Q: What does DD-PBE0 on HSE06 geometries give for the Hg<sub>Hf</sub> defect in m-HfO<sub>2</sub> (charge -1, spin 1/2, about C1 symmetry, nucleus: Hf with 7 O at 2.01 to 2.32 Å, 4.65 Å from the atom with the most spin)?
A: The net spin on the atom (in its Voronoi cell) is 0.003 electrons.

Q: What does DD-PBE0 on HSE06 geometries give for Os on Ga's site in zinc-blende GaP in F-43m (charge 0, spin 1/2, about C3v symmetry, nucleus: Ga with 4 P at 2.36 to 2.37 Å, 3.93 Å from the atom with the most spin, mean of 3 alike)?
A: The net spin on the atom (in its Voronoi cell) is 0.036 electrons.